Crystal; System; Method; Remark; Result
H/Si(100)-(2×1) (1 ML, one H per dimer atom); "C atom (in CH3Zn; bonded to 3 H and Zn) of reacted ZnMe2 (split into CH3Zn (on Si) and CH3 (on Si)), coverage 0.85 × 10¹⁴ cm⁻²"; PBEsol ΔSCF on r2SCAN+rVV10 geometries; "its lab check passed, but had no case like this; other products may be lower; a charge-transfer final state, so the main line may lie higher"; core-level C 1s binding energy (from the vacuum level of the adsorbate-free surface, calibrated to one measured line) 288.63 eV
bare, unpassivated (10-10) AlN; "C atom (bonded to 3 H and C; one of 2 alike) of intact adsorbed iPrOH, coverage 1.08 × 10¹⁴ cm⁻²"; PBEsol ΔSCF on r2SCAN+rVV10 geometries; "its lab check passed, but had no case like this; at best metastable, as a reacted form is lower"; core-level C 1s binding energy (from the vacuum level of the adsorbate-free surface, calibrated to one measured line) 290.50 eV
SiO2(101) (α-cristobalite, single SiOH: 4.9 nm⁻²); "C atom (in C6H19HfN4; bonded to 2 H, N and C; one of 2 alike) of the adsorbed product of the step O-Hf(NEtMe)3* + N2H4 → O-Hf(NEtMe)2(NHNH2)* + HNEtMe (earlier: Hf(NEtMe)4 binds at O-H and loses NEtMe as HNEtMe), coverage 0.61 × 10¹⁴ cm⁻²"; HSE06 ΔSCF on r2SCAN+rVV10 geometries; "its lab check passed, but had no case like this; the product may have lower forms"; core-level C 1s binding energy (from the vacuum level of the adsorbate-free surface, calibrated to one measured line) 290.79 eV
amorphous HfO2 bearing 6.7 OH groups per square nanometer; "C atom (bonded to H, 2 C and Mg; one of 6 alike) of intact adsorbed MgCp2, coverage 0.84 × 10¹⁴ cm⁻²"; r2SCAN ΔSCF on r2SCAN+rVV10 geometries; "its lab check passed, but had no case like this; one small patch, and a learned potential made the glass; partly dissociated, with a bond stretched by over 18%"; core-level C 1s binding energy (from the vacuum level of the adsorbate-free surface, calibrated to one measured line) 288.02 eV
bare TiN(100); "C atom (bonded to H and 2 C, and to Ti of the surface; one of 2 alike) of intact adsorbed benzaldehyde, coverage 0.86 per nm²"; PBEsol ΔSCF on r2SCAN+rVV10 geometries; its lab check passed, but had no case like this; core-level C 1s binding energy (from the Fermi level, calibrated to one measured line) 284.17 eV
Ru(0001)-p(2×2)-O (θ = 1/4, hcp sites); "C atom (in C10H9Ru; bonded to H, 2 C and Ru, and to Ru of the surface) of the adsorbed product of the step RuCp2 → C10H9Ru* + H* (RuCp2 dissociates at a C-H bond of a ring), coverage 0.99 × 10¹⁴ cm⁻²"; PBEsol ΔSCF on r2SCAN+rVV10 geometries; "its lab check passed, but had no case like this; the product may have lower forms"; core-level C 1s binding energy (from the Fermi level, calibrated to one measured line) 284.47 eV
bare Mo(110); "C atom (bonded to H, N and C, and to Mo of the surface; one of 2 alike) of intact adsorbed 1,3-dimethylimidazol-2-ylidene, coverage 0.89 per nm²"; r2SCAN ΔSCF on r2SCAN+rVV10 geometries; its lab check passed, but had no case like this; core-level C 1s binding energy (from the Fermi level, calibrated to one measured line) 285.13 eV
bare α-Al2O3(0001); "C atom (bonded to 3 C and Ru; one of 2 alike) of intact adsorbed Ru(EtCp)2, coverage 0.73 per nm²"; r2SCAN ΔSCF on r2SCAN+rVV10 geometries; its lab check passed, but had no case like this; core-level C 1s binding energy (from the vacuum level of the adsorbate-free surface, calibrated to one measured line) 290.36 eV
pristine copper (111) substrate; "C atom (bonded to 3 H and Si; one of 3 alike) of intact adsorbed SiHMe3, coverage 1.14 × 10¹⁴ cm⁻²"; r2SCAN ΔSCF on r2SCAN+rVV10 geometries; "its lab check passed, but had no case like this; the hole is probably overscreened in this small cell"; core-level C 1s binding energy (from the Fermi level, calibrated to one measured line) 284.60 eV
pristine iridium (111) substrate; "C atom (in C14H17Ru; bonded to 3 C, and to Ir of the surface) of reacted Ru(EtCp)2 (split into C14H17Ru (on Ir) and H (on Ir)), coverage 0.98 × 10¹⁴ cm⁻²"; PBEsol ΔSCF on r2SCAN+rVV10 geometries; "its lab check passed, but had no case like this; other products may be lower"; core-level C 1s binding energy (from the Fermi level, calibrated to one measured line) 284.50 eV
gaseous tetramethylsilane (SiMe4); "C atom (bonded to 3 H and Si; one of 4 alike), molecule in isolation"; RPBE ΔSCF on r2SCAN+rVV10 geometries; -; "core-level C 1s binding energy (from the vacuum level, calibrated to one measured line) 289.72 eV; core-level C 1s binding-energy shift (relative to C bonded to 4 H in gaseous CH4) -1.12 eV"
gaseous isopropoxodimethylindium (InMe2(OiPr)); "C atom (bonded to 3 H and In; one of 2 alike), isolated molecule"; r2SCAN ΔSCF on r2SCAN+rVV10 geometries; its lab check passed, but lacked some of these elements; "core-level C 1s binding energy (from the vacuum level, calibrated to one measured line) 289.75 eV; core-level C 1s binding-energy shift (relative to C bonded to 4 H in gaseous CH4) -1.09 eV; initial-state part of the C 1s shift (relative to C bonded to 4 H in gaseous CH4) 0.29 eV; final-state (screening) part of the C 1s shift (relative to C bonded to 4 H in gaseous CH4) -1.38 eV"